BaMgS2 (Pmmn), negative charge carriers (e⁻) by HSE06 + SOC -> Seebeck coefficient at 300 K (doping 1e+18 per cm³) -407 μV/K, Seebeck coefficient at 300 K (doping 1e+19 per cm³) -216 μV/K, Seebeck coefficient at 300 K (doping 1e+20 per cm³) -69 μV/K
HgBeTe2 (Pna21) by r2SCAN+rVV10 and r2SCAN -> elastic constant (C44) 20.5 GPa, elastic constant (C55) 19.8 GPa, elastic constant (C66) 24.0 GPa
Sc3Si5 (Fdd2) by r2SCAN -> plasma energy (a) 3.1 eV, plasma energy (b) 3.8 eV, plasma energy (c) 2.7 eV
silver bismuth sulfide (AgBiS2) (R-3m), negative charge carriers (e⁻) by HSE06 + SOC -> Seebeck coefficient at 600 K (doping 1e+18 per cm³) -502 μV/K, Seebeck coefficient at 600 K (doping 1e+19 per cm³) -334 μV/K, Seebeck coefficient at 600 K (doping 1e+20 per cm³) -145 μV/K, Seebeck coefficient at 600 K (doping 1e+21 per cm³) -54 μV/K
Ba2Mn2O5 (Pbam), absolute temperature 300 K by r2SCAN+U -> lattice thermal conductivity (a) 5.8 W/(m K), lattice thermal conductivity (b) 5.5 W/(m K), lattice thermal conductivity (c) 7.6 W/(m K)
Mg2HgZnSe4 (I-42m), hole transport by r2SCAN + SOC -> Seebeck coefficient at 300 K (doping 1e+18 per cm³) 540 μV/K, Seebeck coefficient at 300 K (doping 1e+19 per cm³) 346 μV/K, Seebeck coefficient at 300 K (doping 1e+20 per cm³) 168 μV/K, Seebeck coefficient at 300 K (doping 1e+21 per cm³) 60 μV/K
Ba2SrSc2O6 (I4/mmm) by r2SCAN -> highest polar longitudinal frequency 662 cm-1
VO3 (C2/m) by r2SCAN+rVV10 -> mean phonon frequency (V) 363 cm-1, mean phonon frequency (O) 430 cm-1